First-principles data

At the RPBE//rev-vdW-DF2 level, tetragonal MoSi2(101) (space group I4/mmm, no. 139) (outer planes as cut: Si/Mo/Si/Si at depths of 0.0/1.0/2.0/3.0 Å, axes: 3.2 × 3.2 × 7.9 Å) (remark: not checked against measurements) shows a WF of 4.89 eV. Experimentally, MoSi2 (I4/mmm) has a work function of 4.73 eV.
According to RPBE, two layers of pseudomorphic Cu on Ir(111) (remark: the added element's arrangement is assumed) has a WF of 4.32 eV.